Computed values

- (Sr, Ta) co-doped monoclinic Hf$_{0.5}$Zr$_{0.5}$O$_{2}$ (P21/c) with 6.25% Sr and 12.5% Ta on the cation sites, 0 GPa, Hf$_{13}$Zr$_{13}$Ta$_{4}$Sr$_{2}$O$_{64}$ quasirandom supercell, single configuration: DFT-r2SCAN (remark: not checked against measurements) calculated energy gap (counting any defect levels) 3.99 eV
- Sn-doped polar orthorhombic ZrO$_{2}$ (Pca2₁) with Sn on 6.25% of cation sites, film orientation (001), 0% biaxial strain, single quasi-random Zr$_{30}$Sn$_{2}$O$_{64}$ supercell, lowest unconstrained path located for switching 32 formula units: HSE06 on r2SCAN+rVV10 geometries calculated energy gap (at the transition state) 5.66 eV
- ZrO$_{2}$ in the tetragonal P42/nmc structure with Tb replacing 12.5% of the cations, charge-balanced by vacancies on 3.12% of the O sites, 0 GPa, Zr$_{28}$Tb$_{4}$O$_{62}$ quasirandom supercell, single configuration: HSE06 on r2SCAN+rVV10 geometries (remark: not checked against measurements; 4f levels left out) calculated energy gap (counting any defect levels) 5.57 eV
- single layer of SnS-type SiGeSeTe with Si and Te in the upper sublayer and Ge and Se in the lower sublayer, optimized after seeding polar displacements: HSE06 on r2SCAN+rVV10 geometries (remark: not checked against measurements; another form is lower than the polar one) calculated energy gap 0.93 eV
- Hf$_{0.5}$Zr$_{0.5}$O$_{2}$:Li (Pca2₁, 6.25% cation-site substitution, 4.69% of O sites vacant for charge balance), stress-free, one Hf$_{15}$Zr$_{15}$Li$_{2}$O$_{61}$ SQS, homogeneous ferroelectric reversal along the tetragonal-mediated path: HSE06 on r2SCAN+rVV10 geometries (remark: the polar phase is strongly distorted) calculated energy gap (at the transition state) 5.59 eV
- tetragonal (P42/nmc) ZrO$_{2}$ doped with Mg on 3.12% of the cation sites, with compensating vacancies on 1.56% and uncompensated vacancies on 1.56% of the O sites, 0 GPa, Zr$_{31}$MgO$_{62}$ quasirandom supercell, single configuration: DFT-r2SCAN (remark: not checked against measurements) calculated energy gap (counting any defect levels) 1.39 eV
- layered hexagonal phase of GaN containing beryllium at 4.17% and silicon at 4.17% of the cation sites, constrained to stay flat, 0 GPa, Ga$_{44}$Be$_{2}$Si$_{2}$N$_{48}$ quasirandom supercell, single configuration: HSE06 on r2SCAN+rVV10 geometries (remark: this method missed its lab check) calculated energy gap (counting any defect levels) 2.83 eV
- wurtzite ZnO with Li on 16.7% of the cation sites and Al on 16.7% of the cation sites, stress-free, one quasi-random Zn32Li8Al8O48 cell, uniform polarization reversal through the layered hexagonal structure: HSE06 on r2SCAN+rVV10 geometries calculated energy gap (at the transition state) 2.68 eV
- Hf$_{0.75}$Zr$_{0.25}$O$_{2}$:Y (Pca2₁, 12.5% cation-site substitution, 3.12% of O sites vacant for charge balance), stress-free, one Hf$_{21}$Zr$_{7}$Y$_{4}$O$_{62}$ SQS, homogeneous ferroelectric reversal along the tetragonal-mediated path: HSE06 on r2SCAN+rVV10 geometries calculated energy gap (at the transition state) 5.53 eV
- α-In$_{2}$Se$_{3}$-type Al$_{2}$O$_{3}$ monolayer, polar starting point (bottom metal in tetrahedra, top metal in octahedra), relaxed: DFT-PBEsol (remark: not checked against measurements; another form is lower than the polar one) calculated energy gap 2.45 eV
- vacancy-compensated HfO$_{2}$:La (space group P42/nmc, 12.5 at.% La on a cation basis, 3.12% of O sites empty, dopants successively filling neighboring cation planes ⊥ b of the polar phase), relaxed lattice, Hf$_{28}$La$_{4}$O$_{62}$ simulation cell: HSE06 on r2SCAN+rVV10 geometries (remark: not checked against measurements; the tetragonal cell is distorted, and is tetragonal only on average) calculated energy gap (counting any defect levels) 5.46 eV
- periodic (110) heterostructure of alternating BaTiO$_{3}$ and CaTiO$_{3}$ perovskite layers, 1/1 period, free-standing, space group No. 38 (Amm2): r2SCAN+rVV10 (remark: not checked against measurements; functionals give different forms of the perovskite cell) calculated energy gap 2.48 eV
- HfO$_{2}$:Sc (Pca2₁, 6.25% cation-site substitution, 1.56% of O sites vacant for charge balance), +2% biaxial strain relative to the polar phase's (111) plane, lowest-energy orientation for this phase, one Hf$_{30}$Sc$_{2}$O$_{63}$ SQS cell: HSE06 on r2SCAN+rVV10 geometries (remark: not checked against measurements) calculated energy gap (counting any defect levels) 5.14 eV
- single layer of SnS-type SnSiSSe with Si and S in the upper sublayer and Sn and Se in the lower sublayer, optimized after seeding polar displacements: PBEsol with spin-orbit coupling (remark: not checked against measurements; another form is lower than the polar one) calculated energy gap 0.57 eV
- Al-doped BaZrO$_{3}$ perovskite with 1 Al on Zr sites and 1 interstitial hydrogen per 8 f.u., lowest-energy ordering sampled, stress-free Pm structure: HSE06 on r2SCAN+rVV10 geometries (remark: not checked against measurements; its symmetry isn't settled) calculated energy gap 4.58 eV
- antipolar orthorhombic (Pbca) Hf0.5Zr0.5O2 with Sr on 3.12% of the cation sites and compensating vacancies on 1.56% of the O sites, clamped to the polar phase's (111) plane at +1% biaxial strain, in its own lowest orientation, one quasi-random Zr16Hf15SrO63 cell: DFT-PBEsol (remark: not checked against measurements) calculated energy gap (counting any defect levels) 3.84 eV
- Ce-doped polar orthorhombic Hf$_{0.5}$Zr$_{0.5}$O$_{2}$ (Pca2₁) with Ce on 12.5% of cation sites, +2% biaxial strain relative to the polar phase's (111) plane, lowest-energy orientation for this phase, one Hf$_{14}$Zr$_{14}$Ce$_{4}$O$_{64}$ SQS cell: DFT-PBEsol (remark: not checked against measurements) calculated energy gap (counting any defect levels) 1.94 eV
- α-In$_{2}$Se$_{3}$-type In$_{2}$O$_{3}$ monolayer, polar starting point (bottom metal in tetrahedra, top metal in octahedra), relaxed: DFT (LDA) (remark: not checked against measurements; another form is lower than the polar one) calculated energy gap 0.33 eV
- Be/Ge co-substituted wurtzite GaN with cation-site fractions of 16.7% Be and 16.7% Ge, 0 GPa, Ga$_{32}$Be$_{8}$Ge$_{8}$N$_{48}$ quasirandom supercell, single configuration: DFT-HSE06 (remark: this method missed its lab check) calculated energy gap (counting any defect levels) 3.05 eV
- Sr/Sn co-substituted wurtzite AlN with cation-site fractions of 12.5% Sr and 12.5% Sn, 0 GPa, Al$_{36}$Sr$_{6}$Sn$_{6}$N$_{48}$ quasirandom supercell, single configuration: HSE06 on r2SCAN+rVV10 geometries (remark: this method missed its lab check) calculated energy gap (counting any defect levels) 1.91 eV
- Hf$_{0.5}$Zr$_{0.5}$O$_{2}$ in the tetragonal P42/nmc structure with Tm replacing 12.5% of the cations, charge-balanced by vacancies on 3.12% of the O sites, 0 GPa, Hf$_{14}$Zr$_{14}$Tm$_{4}$O$_{62}$ quasirandom supercell, single configuration: DFT-HSE06 (remark: not checked against measurements; the tetragonal cell is distorted, and is tetragonal only on average; 4f levels left out) calculated energy gap (counting any defect levels) 5.64 eV
- parallel CdI$_{2}$-type ZnCl$_{2}$-on-HfS$_{2}$ bilayer in AbC AbC registry, sites labeled bottom to top, uppercase for anions and lowercase for cations, strained to the same lattice parameter: HSE06 on r2SCAN+rVV10 geometries (remark: not checked against measurements) calculated energy gap 1.94 eV
- layered hexagonal phase of AlN containing beryllium at 16.7% and titanium at 16.7% of the cation sites, constrained to stay flat, 0 GPa, Al$_{32}$Be$_{8}$Ti$_{8}$N$_{48}$ quasirandom supercell, single configuration: HSE06 on r2SCAN+rVV10 geometries (remark: this method missed its lab check) calculated energy gap (counting any defect levels) 1.39 eV
- Hf$_{0.5}$Zr$_{0.5}$O$_{2}$:Zn (Pca2₁, 3.12% cation-site substitution, 1.56% of O sites vacant for charge balance), film orientation (111), +2% biaxial strain, single quasi-random Zr$_{16}$Hf$_{15}$ZnO$_{63}$ supercell, lowest unconstrained path located for switching 32 formula units: HSE06 on r2SCAN+rVV10 geometries calculated energy gap (at the transition state) 5.54 eV